At the DFT-HSE06 level, tetragonal Ag$_4$TeO$_5$ (100) in I4/m (d$_{slab}$ = 12.4 Å) (remark: doubtful) shows a theoretical direct gap E$_g$,dir of 0.239 eV.
According to GW (G₀W₀@r2SCAN), cubic thallous chloride (TlCl) in Fm$\bar{3}$m has a theoretical direct gap E$_g$,dir of 3.949 eV. In the lab, TlCl (Pm-3m) shows a smallest direct gap of 3.42 eV.